According to r²SCAN+rVV10, an unsupported (010) nanosheet comprising 6 cationic layers of orthorhombic Pca21-Hf₀.₅Zr₀.₅O₂ (polar axis c, Hf and Zr in alternate planes, with 1 × (3 O replaced by 2 N) on each face per 27 Å² cell) (remark: not checked against measurements) has a mean cation–N bond length for 4-coordinate N on the higher-vacuum-level side of 2.17 Å, an average Bader charge of 4-fold cation-coordinated nitrogen at the higher-vacuum-level surface of -1.72 e, a mean cation–O bond length for 2-coordinate O on the higher-vacuum-level side of 2.02 Å and an average Bader charge of 2-fold cation-coordinated oxygen at the higher-vacuum-level surface of -1.30 e.